Formula  System  Functional  Remark  Base-10 logarithm of the reaction probability per incident gas molecule at 300 °C, if not blocked by the layer
Ru(dmbd)(CO)$_3$* → Ru(CO)$_3$* + dmbd* on Ru(0001) with 3.8 CO nm⁻² preadsorbed  1.59 nm² cell, dmbd: 2,3-dimethylbutadiene  harmonic transition-state theory on r2SCAN+rVV10//rev-vdW-DF2  the same calculation in rev-vdW-DF2 missed its lab check on clean surfaces' barriers; the barrier may be far too high, as the top wasn't joined to the reactant; no saddle, as the path falls straight to the products; may be too fast, as any rise to the separated fragments isn't counted  0.0
Ir(CH$_2$CHCH$_2$)$_3$(ads) → Ir(CH$_2$CHCH$_2$)$_2$(CH$_2$CCH$_2$)(ads) + H(ads) on Ir(111) at a NH precoverage of 5.6 nm⁻²  1.61 nm² cell  harmonic transition-state theory on RPBE//rev-vdW-DF2  the layer has a lower arrangement that the search missed; the search may have missed a lower arrangement of the layer; any barrier to entering the layer is left out; may be too fast, as any rise to the separated fragments isn't counted  -20.0